- the aqueous cleavage of the Si-O bond of Si(CH3)2(OH)-OSi(OH)3 (a cluster model of a low-k organosilicate) by H2PO4⁻, 3 further explicit waters, etchant at 1 mol/L, associative path: r²SCAN-D4/SMD//B3LYP-D4 (remark: this method missed its lab check) reactant-complex free energy at 25 °C, referenced to the free reactants -20.1 kJ/mol, Gibbs energy change from the separated reactants to the first intermediate (adduct) at 25 °C 77.2 kJ/mol, relative free energy of the second transition structure (H transfer) at 25 °C, with the sum of the isolated reactants set to zero 82.9 kJ/mol, Gibbs free energy of the second intermediate (adduct) relative to the separated reactants at 25 °C 68.8 kJ/mol, Gibbs free energy at 25 °C of the 3rd activated complex (Si-O bond scission plus 2 hydrogen transfers) minus that of the isolated reactants 75.9 kJ/mol, relative Gibbs energy of the post-reaction complex (25 °C, separated reactants as zero) -8.6 kJ/mol
- HBr-mediated splitting of the Al–O bond in the Al(OH)₂(H₂O)-OSi(OH)₃ cluster model of aluminum silicate in aqueous media, 3 additional explicit water molecules, 1 M preassociated etchant, incoming ligand binds to the metal first: r²SCAN-D4/SMD//B3LYP-D4 (remark: this method missed its lab check; includes the metal's uptake of water; the metal may hold too few waters; forms with a further bridge, which can be much lower, were left out) reactant-complex free energy at 25 °C, referenced to the free reactants -36.2 kJ/mol
- Si–O bond cleavage in Si(OSiH₃)(OH)₂-OH (a cluster model of SiO₂) by aqueous F⁻ in the presence of NH₄⁺, 3 more waters included explicitly, 1 mol dm⁻³ etchant with its components already associated, proceeds associatively: LC-ωPBE-D3(BJ)/SMD//B3LYP-D4 (remark: this method missed its lab check) reactant-complex free energy at 25 °C, referenced to the free reactants 12.6 kJ/mol, Gibbs free energy of the first transition state (Si-F bond formation) relative to the separated reactants at 25 °C 45.8 kJ/mol, Gibbs energy change from the separated reactants to the first intermediate (adduct) at 25 °C 25.3 kJ/mol, free energy of the second transition state (2 hydrogen transfers) with respect to the isolated reactants at 25 °C 51.9 kJ/mol, Gibbs free energy of the second intermediate (adduct) relative to the separated reactants at 25 °C 53.8 kJ/mol, Gibbs free energy change from the isolated reactants to the third transition state (coupled Si-O cleavage and H transfer) at 25 °C 62.0 kJ/mol
- the aqueous cleavage of the Si-N bond of Si(NHSiH3)2(NH2)-NH2 (a cluster model of silicon nitride) by two HF, 3 further explicit waters, etchant at 1 mol/L, its parts already together, associative path: r²SCAN-D4/SMD//B3LYP-D4 (remark: this method missed its lab check) reactant-complex free energy at 25 °C, referenced to the free reactants -14.7 kJ/mol, Gibbs energy of activation for TS1 measured from the separated reactants (Si-F formation and H transfer, 25 °C) 3.4 kJ/mol, Gibbs energy change from the separated reactants to the first intermediate (adduct) at 25 °C -49.9 kJ/mol, free energy of the second transition state (2 hydrogen transfers) with respect to the isolated reactants at 25 °C -52.1 kJ/mol, Gibbs free energy of the second intermediate (adduct) relative to the separated reactants at 25 °C -79.5 kJ/mol, ΔG‡ for Si-N bond cleavage via TS3 measured from the separated reactants at 25 °C -41.4 kJ/mol
- Ti–O bond cleavage in Ti(OH)₂F-OTi(OH)₃ (a cluster model of TiO₂) by HF in aqueous solution, 3 additional explicit water molecules, 1 M etchant, pathway in which the metal first binds the incoming group: ωB97M-V/SMD//B3LYP-D4 (remark: this method missed its lab check; includes the metal's uptake of water; the metal may hold too few waters; forms with a further bridge, which can be much lower, were left out) reactant-complex free energy at 25 °C, referenced to the free reactants -16.9 kJ/mol, Gibbs free energy of the first transition state (Ti-F bond formation) relative to the separated reactants at 25 °C 0.5 kJ/mol, Gibbs free energy of the intermediate (bond intact, new non-water ligand on the metal) relative to the separated reactants at 25 °C -53.0 kJ/mol, ΔG(isolated reactants → transition state 2) for cleavage of the Ti–O bond at 25 °C -4.1 kJ/mol, relative Gibbs energy of the post-reaction complex (25 °C, separated reactants as zero) -25.5 kJ/mol
- Hf–N bond cleavage in HfF₃-NH₂ (a cluster model of the oxidized hafnium nitride surface) by F⁻ in aqueous solution, 3 additional explicit water molecules, 1 M etchant, pathway in which the metal first binds the incoming group: DLPNO-CCSD(T)/CBS//B3LYP-D4 plus ωB97M-V/SMD solvation (remark: this method missed its lab check; includes the metal's uptake of water; the metal may hold too few waters) reactant-complex free energy at 25 °C, referenced to the free reactants -147.1 kJ/mol, Gibbs free energy of the first transition state (Hf-F bond formation) relative to the separated reactants at 25 °C -110.4 kJ/mol, Gibbs free energy of the intermediate (bond intact, new non-water ligand on the metal) relative to the separated reactants at 25 °C -189.8 kJ/mol, ΔG(isolated reactants → transition state 2) for cleavage of the Hf–N bond at 25 °C -135.5 kJ/mol, relative Gibbs energy of the post-reaction complex (25 °C, separated reactants as zero) -178.2 kJ/mol
- Si-Si bond oxidation by H₂SO₅ in water (silicon cluster model SiF₃-SiH₃), +3 explicit H2O, [preassociated etchant] = 1 M, stepwise oxidation: ωB97M-V/SMD//B3LYP-D4 (remark: this method missed its lab check) reactant-complex free energy at 25 °C, referenced to the free reactants 27.2 kJ/mol, Gibbs free energy of the intermediate (adduct) relative to the separated reactants at 25 °C 61.2 kJ/mol, relative Gibbs energy of TS2 at 25 °C (forming Si-O, breaking Si-Si and O-O, transferring H, separated reactants = 0) 73.1 kJ/mol, relative Gibbs energy of the post-reaction complex (25 °C, separated reactants as zero) -516.4 kJ/mol
- Si–N bond cleavage by F⁻ in the silicon nitride cluster model Si(OH)₃-NHSiH₃ in aqueous solution, 4 extra explicit H2O, [etchant] = 1 M, associative pathway: PBE0-D3(BJ)/SMD//B3LYP-D4 (remark: this method missed its lab check) reactant-complex free energy at 25 °C, referenced to the free reactants 8.0 kJ/mol, Gibbs free energy of the first transition state (Si-F bond formation) relative to the separated reactants at 25 °C 44.9 kJ/mol, Gibbs energy change from the separated reactants to the first intermediate (adduct) at 25 °C 30.0 kJ/mol, relative free energy of the second transition structure (H transfer) at 25 °C, with the sum of the isolated reactants set to zero 54.4 kJ/mol, Gibbs free energy of the second intermediate (adduct) relative to the separated reactants at 25 °C 47.2 kJ/mol, Gibbs free energy of the third intermediate (adduct) relative to the separated reactants at 25 °C 35.0 kJ/mol
- NH₃-assisted hydrolysis of the Si–Ge bond in the SiGe cluster model Si(GeH₃)₂(OH)-GeH₃ in aqueous solution, 1 M etchant, +3 explicit H2O, direct reaction, no adduct formed: PBE0-D3(BJ)/SMD//B3LYP-D4 (remark: this method missed its lab check) reactant-complex free energy at 25 °C, referenced to the free reactants 7.6 kJ/mol, ΔG‡(TS1) from separated reactants for Si–O formation, Si–Ge cleavage and H transfer at 25 °C 53.3 kJ/mol, ΔG of the intermediate vs. separated reactants (bond broken, new group bound to the center, 25 °C) 19.6 kJ/mol, relative free energy of the second transition structure (H transfer) at 25 °C, with the sum of the isolated reactants set to zero 28.4 kJ/mol, relative Gibbs energy of the post-reaction complex (25 °C, separated reactants as zero) -50.6 kJ/mol
- HF₂⁻-mediated Si–N bond breaking in the Si(OH)₃-NHSiH₃ cluster model of silicon nitride in water, 2 extra explicit H2O, [etchant] = 1 M, associative pathway: ωB97M-V/C-PCM//B3LYP-D4 (remark: this method missed its lab check) reactant-complex free energy at 25 °C, referenced to the free reactants 2.8 kJ/mol, Gibbs free energy of the first transition state (Si-F bond formation) relative to the separated reactants at 25 °C 41.4 kJ/mol, Gibbs energy change from the separated reactants to the first intermediate (adduct) at 25 °C 19.8 kJ/mol, free energy of the second transition state (2 hydrogen transfers) with respect to the isolated reactants at 25 °C 59.7 kJ/mol, Gibbs free energy of the second intermediate (adduct) relative to the separated reactants at 25 °C 9.8 kJ/mol, ΔG‡ for Si-N bond cleavage via TS3 measured from the separated reactants at 25 °C 8.6 kJ/mol
- the aqueous cleavage of the Si-N bond of Si(OPO(OH)2)(OH)2-NHSiH3 (a cluster model of nitride in phosphoric acid) by F⁻ with NH4⁺, 3 further explicit waters, etchant at 1 mol/L, its parts already together, associative path: PBE0-D3(BJ)/SMD//B3LYP-D4 (remark: this method missed its lab check) reactant-complex free energy at 25 °C, referenced to the free reactants -36.8 kJ/mol, Gibbs free energy of the first transition state (Si-F bond formation) relative to the separated reactants at 25 °C 6.2 kJ/mol, Gibbs free energy of the intermediate (adduct) relative to the separated reactants at 25 °C -49.4 kJ/mol, ΔG(isolated reactants → transition state 2) for cleavage of the Si–N bond at 25 °C -40.3 kJ/mol, relative Gibbs energy of the post-reaction complex (25 °C, separated reactants as zero) -66.6 kJ/mol
- hydrolytic cleavage of the silicon–oxygen bond of the SiO₂ model compound Si(OSiH₃)₂(OH)-OH by H2O in an aqueous medium, 3 additional explicit water molecules, pure water, associative mechanism: ωB97M-V/C-PCM//B3LYP-D4 (remark: this method missed its lab check) reactant-complex free energy at 25 °C, referenced to the free reactants 11.7 kJ/mol, Gibbs free energy of the first transition state (Si-O bond formation) relative to the separated reactants at 25 °C 53.3 kJ/mol, Gibbs energy change from the separated reactants to the first intermediate (adduct) at 25 °C 49.0 kJ/mol, Gibbs free energy of the second intermediate (adduct) relative to the separated reactants at 25 °C 95.8 kJ/mol, Gibbs free energy of the third intermediate (adduct) relative to the separated reactants at 25 °C 51.7 kJ/mol, relative Gibbs energy of the post-reaction complex (25 °C, separated reactants as zero) 12.5 kJ/mol
- the aqueous cleavage of the Si-N bond of Si(NH2)(OH)2-N(SiH3)2 (a cluster model of silicon nitride) by water (helped by NH3), 3 further explicit waters, etchant at 1 mol/L, associative path: PBE0-D3(BJ)/SMD//B3LYP-D4 (remark: this method missed its lab check) reactant-complex free energy at 25 °C, referenced to the free reactants 4.7 kJ/mol, Gibbs energy of activation for TS1 measured from the separated reactants (Si-O formation and H transfer, 25 °C) 51.7 kJ/mol, Gibbs energy change from the separated reactants to the first intermediate (adduct) at 25 °C 49.2 kJ/mol, relative free energy of the second transition structure (H transfer) at 25 °C, with the sum of the isolated reactants set to zero 56.4 kJ/mol, Gibbs free energy of the second intermediate (adduct) relative to the separated reactants at 25 °C 7.3 kJ/mol, Gibbs free energy of the third intermediate (adduct) relative to the separated reactants at 25 °C 56.1 kJ/mol
- aqueous-phase reaction of H2O with Si(SiH₃)(OH)₂-SiH₃ (Si cluster model) that breaks the Si-Si bond, no additional explicit H2O molecules, 1 mol/L etchant, direct route without an adduct: ωB97M-V/SMD//B3LYP-D4 (remark: this method missed its lab check) reactant-complex free energy at 25 °C, referenced to the free reactants 5.9 kJ/mol, Gibbs free energy of the TS relative to separated reactants, Si-O formation with Si-Si cleavage and H transfer, at 25 °C 134.9 kJ/mol, relative Gibbs energy of the post-reaction complex (25 °C, separated reactants as zero) -101.2 kJ/mol
- the aqueous cleavage of the Si-N bond of Si(NH2)2(OH)-NHSiH3 (a cluster model of silicon nitride) by OH⁻, 2 further explicit waters, etchant at 1 mol/L, associative path: DLPNO-CCSD(T)/CBS//B3LYP-D4 plus ωB97M-V/SMD solvation (remark: this method missed its lab check) reactant-complex free energy at 25 °C, referenced to the free reactants -6.7 kJ/mol, Gibbs energy of activation for TS1 measured from the separated reactants (Si-O formation and H transfer, 25 °C) 59.7 kJ/mol, Gibbs free energy of the intermediate (adduct) relative to the separated reactants at 25 °C 16.0 kJ/mol, ΔG(separated reactants → TS2) for Si–N bond cleavage with 2 transfers of H at 25 °C 52.4 kJ/mol, relative Gibbs energy of the post-reaction complex (25 °C, separated reactants as zero) -31.1 kJ/mol
- Al–P bond cleavage in Al(OH)₂(H₂O)-PH₂ (a cluster model of AlP) by HF in aqueous solution, 3 additional explicit water molecules, 1 M etchant, pathway in which the metal first binds the incoming group: r²SCAN-D4/SMD//B3LYP-D4 (remark: this method missed its lab check; includes the metal's uptake of water; the metal may hold too few waters) reactant-complex free energy at 25 °C, referenced to the free reactants -25.0 kJ/mol, free energy of TS1 with respect to the isolated reactants at 25 °C (Al–F formation with 3 H transfers) 12.4 kJ/mol, Gibbs free energy at 25 °C of intermediate Int1 (after the metal binds a new ligand other than water, before bond cleavage) referenced to the infinitely separated reactants -56.4 kJ/mol, relative free energy of the second transition structure (H transfer) at 25 °C, with the sum of the isolated reactants set to zero -25.0 kJ/mol, second-intermediate free energy referenced to the free reactants (bond not yet broken, entering group other than water bonded to the metal, 25 °C) -99.8 kJ/mol, relative Gibbs energy of the post-reaction complex (25 °C, separated reactants as zero) -125.0 kJ/mol
- breaking of the Si-N bond of Si(SiH₃)₃-NHSiH₃ by H₃PO₄ in water (silicon-rich nitride cluster model), 1 M etchant, +3 explicit H2O, direct reaction, no adduct formed: r²SCAN-D4/SMD//B3LYP-D4 (remark: this method missed its lab check) reactant-complex free energy at 25 °C, referenced to the free reactants 24.9 kJ/mol, relative Gibbs energy of the post-reaction complex (25 °C, separated reactants as zero) -29.1 kJ/mol
- breaking of the Si-O bond in a cluster model of SiO₂, SiF₃-OSi(OH)₃, on reaction with HF₂⁻ in the aqueous phase, 4 extra explicit H2O, [etchant] = 1 M, associative pathway: r²SCAN-D4/SMD//B3LYP-D4 (remark: this method missed its lab check) reactant-complex free energy at 25 °C, referenced to the free reactants -0.6 kJ/mol, Gibbs energy change from the separated reactants to the first intermediate (adduct) at 25 °C -43.9 kJ/mol, free energy of the Si–F bond-forming/H-transfer transition state TS2 at 25 °C relative to the reactants at infinite separation -22.3 kJ/mol, Gibbs free energy of the second intermediate (adduct) relative to the separated reactants at 25 °C -40.3 kJ/mol, Gibbs free energy of the third intermediate (adduct) relative to the separated reactants at 25 °C -54.8 kJ/mol, free energy of the Si–O bond-breaking transition state TS4 relative to the isolated reactants at 25 °C -34.7 kJ/mol
- the aqueous cleavage of the Si-N bond of Si(NHSiH3)(NH2)2-NHSiH3 (a cluster model of silicon nitride) by HF with HCl, 3 further explicit waters, etchant at 1 mol/L, its parts already together, associative path: PBE0-D3(BJ)/SMD//B3LYP-D4 (remark: this method missed its lab check) reactant-complex free energy at 25 °C, referenced to the free reactants -39.4 kJ/mol, Gibbs free energy of the first transition state (Si-F bond formation) relative to the separated reactants at 25 °C -12.1 kJ/mol, Gibbs energy change from the separated reactants to the first intermediate (adduct) at 25 °C -104.7 kJ/mol, Gibbs free energy of TS2 (Si–O bond formation) relative to the separated reactants at 25 °C -54.5 kJ/mol, Gibbs free energy of the second intermediate (adduct) relative to the separated reactants at 25 °C -63.2 kJ/mol, TS3 Gibbs energy vs. free reactants (2 H transfers, 25 °C) -60.0 kJ/mol
- F⁻/NH₄⁺ etching of the Si-H bond of the SiH(GeH₃)₂-H cluster (model for SiGe) in water, 3 more waters included explicitly, 1 mol dm⁻³ etchant with its components already associated, proceeds associatively: r²SCAN-D4/SMD//B3LYP-D4 (remark: this method missed its lab check) reactant-complex free energy at 25 °C, referenced to the free reactants 28.1 kJ/mol, Gibbs free energy of the first transition state (Si-F bond formation) relative to the separated reactants at 25 °C 70.0 kJ/mol, Gibbs free energy of the intermediate (adduct) relative to the separated reactants at 25 °C 53.0 kJ/mol, ΔG(separated reactants → TS2) for Si–H bond cleavage with transfer of H at 25 °C 87.0 kJ/mol, relative Gibbs energy of the post-reaction complex (25 °C, separated reactants as zero) -4.8 kJ/mol
- aqueous SiF₃-CH₂Si(OH)₃ + OH⁻ reaction (Si-C bond broken, SiC or SiCO cluster model), 3 extra explicit H2O, [etchant] = 1 M, associative pathway: r²SCAN-D4/SMD//B3LYP-D4 (remark: this method missed its lab check) reactant-complex free energy at 25 °C, referenced to the free reactants -19.1 kJ/mol, Gibbs energy of the first transition state relative to the separated reactants (2 Si-O bonds form and H transfer, 25 °C) 34.8 kJ/mol, Gibbs free energy of the intermediate (adduct) relative to the separated reactants at 25 °C -17.2 kJ/mol, G(TS2) − ΣG(isolated reactants) for Si–C bond breaking with H transfer at 25 °C 62.9 kJ/mol, relative Gibbs energy of the post-reaction complex (25 °C, separated reactants as zero) -159.1 kJ/mol
- oxidation of the Si-Ge linkage of the cluster Si(GeH₃)₂(OH)-GeH₃, modelling SiGe, by aqueous CH₃COOOH in the presence of HF, +3 explicit H2O, [preassociated etchant] = 1 M, stepwise oxidation: ωB97M-V/C-PCM//B3LYP-D4 (remark: this method missed its lab check) reactant-complex free energy at 25 °C, referenced to the free reactants 22.0 kJ/mol, Gibbs energy of activation for TS1 measured from the separated reactants (Si-O formation and H transfer, 25 °C) 78.0 kJ/mol, Gibbs free energy of the intermediate (adduct) relative to the separated reactants at 25 °C 77.4 kJ/mol, Gibbs free energy of TS2 relative to separated reactants (Ge–O formation, Si–Ge cleavage, O–O cleavage and 2 H transfers, 25 °C) 87.9 kJ/mol, relative Gibbs energy of the post-reaction complex (25 °C, separated reactants as zero) -428.7 kJ/mol
- the aqueous cleavage of the Si-Si bond of SiH2-SiH2 in the ring SiH2(SiH2)4 (a cluster model of amorphous silicon) by OH⁻, 3 further explicit waters, etchant at 1 mol/L, associative path: LC-ωPBE-D3(BJ)/SMD//B3LYP-D4 (remark: this method missed its lab check) reactant-complex free energy at 25 °C, referenced to the free reactants 35.2 kJ/mol, Gibbs free energy of the first transition state (Si-O bond formation) relative to the separated reactants at 25 °C 51.6 kJ/mol, Gibbs energy change from the separated reactants to the first intermediate (adduct) at 25 °C 33.8 kJ/mol, free energy of the second transition state (Si–Si bond breaking) with respect to the isolated reactants at 25 °C 68.8 kJ/mol, Gibbs free energy change at 25 °C from the separated reactants to the second intermediate, with the bond broken and a new group bonded to the central atom 33.4 kJ/mol, free energy of the H-transfer transition state TS3 relative to the isolated reactants at 25 °C 41.1 kJ/mol
- H₂SO₅-mediated Si–Si oxidation in water at the Si(OH)₂-Si edge unit of a Si(100) cluster model (ten-atom Si cage, dangling bonds saturated with hydrogen), +3 explicit H2O, [preassociated etchant] = 1 M, stepwise oxidation: ωB97M-V/SMD//B3LYP-D4 (remark: this method missed its lab check) reactant-complex free energy at 25 °C, referenced to the free reactants 18.3 kJ/mol, Gibbs energy of activation for TS1 measured from the separated reactants (Si-O formation and H transfer, 25 °C) 75.9 kJ/mol, Gibbs free energy of the intermediate (adduct) relative to the separated reactants at 25 °C 45.3 kJ/mol, Gibbs free energy of TS2 (Si–O bond formation, Si–Si and O–O bond cleavage, 2 H transfers) relative to the separated reactants at 25 °C 80.0 kJ/mol, relative Gibbs energy of the post-reaction complex (25 °C, separated reactants as zero) -505.7 kJ/mol
- breaking of the W-O bond in a cluster model of WO₃, WO₂(OH)-OWO₂OH, on reaction with OH⁻ in the aqueous phase, extra explicit H2O: 2, etchant: 1 mol/L, reaction type: hydrolysis: r²SCAN-D4/SMD//B3LYP-D4 (remark: this method missed its lab check; includes the metal's uptake of water; the metal may hold too few waters; forms with a further bridge, which can be much lower, were left out) reactant-complex free energy at 25 °C, referenced to the free reactants -130.5 kJ/mol
- the aqueous oxidation of the Si-Si bond of SiH(SiH3)F-SiH3 (a cluster model of silicon) by H2O2 with F⁻, 3 further explicit waters, etchant at 1 mol/L, its parts already together, multistep oxidation: PBE0-D3(BJ)/SMD//B3LYP-D4 (remark: this method missed its lab check) reactant-complex free energy at 25 °C, referenced to the free reactants 15.4 kJ/mol, Gibbs free energy of the intermediate (adduct) relative to the separated reactants at 25 °C 20.7 kJ/mol, Gibbs free energy of TS2 (Si–O bond formation, Si–Si and O–O bond cleavage, 3 H transfers) relative to the separated reactants at 25 °C 37.1 kJ/mol, relative Gibbs energy of the post-reaction complex (25 °C, separated reactants as zero) -503.0 kJ/mol
- breaking of the In-N bond in a cluster model of InN, In(OH)F(H₂O)-NHIn(OH)₂(H₂O), on reaction with OH⁻ in the aqueous phase, extra explicit H2O: 3, etchant: 1 mol/L, reaction type: hydrolysis: ωB97M-V/SMD//B3LYP-D4 (remark: this method missed its lab check; includes the metal's uptake of water; the metal may hold too few waters; forms with a further bridge, which can be much lower, were left out) reactant-complex free energy at 25 °C, referenced to the free reactants -60.5 kJ/mol, relative Gibbs energy of the post-reaction complex (25 °C, separated reactants as zero) -75.0 kJ/mol
- Si–O scission (cluster: Si(CH₃)₂(OH)-OSiH₃, model for: low-k OSG, etchant: aq. H₂F₃⁻), 3 extra explicit H2O, [etchant] = 1 M, associative pathway: ωB97M-V/C-PCM//B3LYP-D4 (remark: this method missed its lab check) reactant-complex free energy at 25 °C, referenced to the free reactants 29.2 kJ/mol, Gibbs free energy of the first transition state (Si-F bond formation) relative to the separated reactants at 25 °C 78.8 kJ/mol, Gibbs free energy of the intermediate (adduct) relative to the separated reactants at 25 °C 68.9 kJ/mol, free-energy change from the separated reactants to the second transition state (Si–O bond scission accompanied by hydrogen transfer) at 25 °C 75.8 kJ/mol, relative Gibbs energy of the post-reaction complex (25 °C, separated reactants as zero) 24.3 kJ/mol
- Ge–Si oxidation by H₂O₂(aq) in SiGe modeled as the Ge(SiH₃)(OH)₂-SiH₃ cluster, no additional explicit water molecules, 1 M etchant, stepwise oxidation: r²SCAN-D4/SMD//B3LYP-D4 (remark: this method missed its lab check) reactant-complex free energy at 25 °C, referenced to the free reactants 16.6 kJ/mol, Gibbs energy of activation for TS1 measured from the separated reactants (Ge-O formation and H transfer, 25 °C) 101.2 kJ/mol, Gibbs energy change from the separated reactants to the first intermediate (adduct) at 25 °C 79.2 kJ/mol, Gibbs energy of the second transition state relative to the separated reactants (Si-O forms and Ge-O breaks, 25 °C) 102.2 kJ/mol, ΔG_INT2 vs. infinitely separated reactants, intact bond, 25 °C 85.8 kJ/mol, ΔG‡ for Ge-Si bond cleavage via TS3 measured from the separated reactants at 25 °C 93.3 kJ/mol
- oxidation of the Ge-Ge bond of cluster-model germanium, Ge(GeH₃)₃-GeH₃, by H₂O₂ with added NH₃ in water, +3 explicit H2O, [preassociated etchant] = 1 M, one-step oxidation: PBE0-D3(BJ)/SMD//B3LYP-D4 (remark: this method missed its lab check) reactant-complex free energy at 25 °C, referenced to the free reactants 23.5 kJ/mol, Gibbs energy of the transition state relative to the separated reactants (2 Ge-O bonds form, Ge-Ge breaks, O-O breaks and H transfer, 25 °C) 124.8 kJ/mol, relative Gibbs energy of the post-reaction complex (25 °C, separated reactants as zero) -297.0 kJ/mol
- the aqueous cleavage of the Sc-O bond of Sc(OH)2(H2O)-OSi(OH)3 (a cluster model of a silicate of Sc) by HCl, 3 further explicit waters, etchant at 1 mol/L, its parts already together, a path on which the metal first binds the new group: PBE0-D3(BJ)/SMD//B3LYP-D4 (remark: this method missed its lab check; includes the metal's uptake of water; the metal may hold too few waters; forms with a further bridge, which can be much lower, were left out) reactant-complex free energy at 25 °C, referenced to the free reactants -88.5 kJ/mol, Gibbs free energy of the first transition state (Sc-Cl bond formation) relative to the separated reactants at 25 °C -63.4 kJ/mol, Gibbs free energy at 25 °C of intermediate Int1 (after the metal binds a new ligand other than water, before bond cleavage) referenced to the infinitely separated reactants -79.8 kJ/mol, free energy of the second transition state (2 hydrogen transfers) with respect to the isolated reactants at 25 °C -51.4 kJ/mol, second-intermediate free energy referenced to the free reactants (bond not yet broken, entering group other than water bonded to the metal, 25 °C) -58.0 kJ/mol, ΔG‡ for Sc-O bond cleavage via TS3 measured from the separated reactants at 25 °C -38.4 kJ/mol
- the aqueous cleavage of the Si-Sb bond of Si(OH)3-SbH2 (a cluster model of antimony-doped silicon) by HF2⁻, 3 further explicit waters, etchant at 1 mol/L, associative path: LC-ωPBE-D3(BJ)/SMD//B3LYP-D4 (remark: this method missed its lab check) reactant-complex free energy at 25 °C, referenced to the free reactants 11.3 kJ/mol, Gibbs free energy of the first transition state (Si-F bond formation) relative to the separated reactants at 25 °C 57.6 kJ/mol, Gibbs energy change from the separated reactants to the first intermediate (adduct) at 25 °C 38.0 kJ/mol, Gibbs free energy change at 25 °C from the separated reactants to the second intermediate, with the bond broken and a new group bonded to the central atom 3.8 kJ/mol, free energy of the H-transfer transition state TS3 relative to the isolated reactants at 25 °C 16.6 kJ/mol, relative Gibbs energy of the post-reaction complex (25 °C, separated reactants as zero) -75.1 kJ/mol